Simulation summary

When Yb on SiGe(110) is calculated with r2SCAN with HSE06 band edges, the Ec − EF at the interface is 0.688 eV and the EF − Ev at the interface is 0.346 eV.
When monolayer GaSe on Ag(111) is calculated with r2SCAN+rVV10 with HSE06 band edges (remark: this method failed a lab check: a barrier's change between two contacts, against spectra), the Ec − EF at the interface is 0.596 eV and the EF − Ev at the interface is 2.39 eV.
We ran r2SCAN+rVV10 with HSE06 band edges on the In(101)/HfSe2(0001) interface (remark: this method failed a lab check: a barrier's change between two metals on one substrate) and found that its Ec − EF at the interface is 0.196 eV and its EF − Ev at the interface is 0.803 eV.
When the Si(110)–SrGe interface is calculated with r2SCAN with HSE06 band edges, the Ec − EF at the interface is 0.539 eV and the EF − Ev at the interface is 0.580 eV.
We ran r2SCAN+rVV10 with HSE06 band edges on W(110) deposited on MgGa2O4(001) (spinel structure) and found that its Ec − EF at the interface is 1.09 eV.
When Pm-3m MgAu(110) on Pmc21 AlGaN2(010) [wurtzite (10-10)], fit 2 is calculated with r2SCAN+rVV10 with HSE06 band edges (remark: this method failed a lab check: a barrier's change between two metals on one substrate), the Ec − EF at the interface is 2.23 eV and the EF − Ev at the interface is 2.15 eV.
We ran r2SCAN+rVV10 with HSE06 band edges on Fm-3m Pt(111) on F-43m AlSb(110), fit 2 (remark: this method failed a lab check: a barrier's change between two metals on one substrate) and found that its Ec − EF at the interface is 0.737 eV and its EF − Ev at the interface is 0.817 eV. In experiments on Pt on AlSb, the Schottky barrier for holes is 0.58 eV (p-type).
When the GaP(110)–Ca interface is calculated with r2SCAN with HSE06 band edges (remark: this method failed a lab check: a barrier's change between two contacts on one III–V crystal; this method failed a lab check: a barrier's change between two nitrides or other such compounds on Si or Ge), the Ec − EF at the interface is 1.01 eV and the EF − Ev at the interface is 1.22 eV.
We ran r2SCAN+rVV10 with HSE06 band edges on the Ti3Se4(11-20)/hexagonal CdSe(10-10) interface (remark: this method failed a lab check: a barrier's change between two metals on one substrate) and found that its Ec − EF at the interface is -0.0699 eV and its EF − Ev at the interface is 1.53 eV.
We ran r2SCAN+rVV10 with HSE06 band edges on the TiN(100)/MgO(100) interface (remark: this method failed a lab check: a barrier's change between two metals on one substrate) and found that its Ec − EF at the interface is 1.95 eV and its EF − Ev at the interface is 4.74 eV.
When the Ga(111)/CaS(100) interface is calculated with r2SCAN+rVV10 with HSE06 band edges (remark: this method failed a lab check: a barrier's change between two metals on one substrate), the Ec − EF at the interface is 0.768 eV and the EF − Ev at the interface is 2.63 eV.
When the WN(10-10)/Ge(111) interface, fit 3 is calculated with r2SCAN+rVV10 with HSE06 band edges (remark: this method failed a lab check: a barrier's change between two metals on one substrate), the Ec − EF at the interface is 0.747 eV and the EF − Ev at the interface is -0.0756 eV.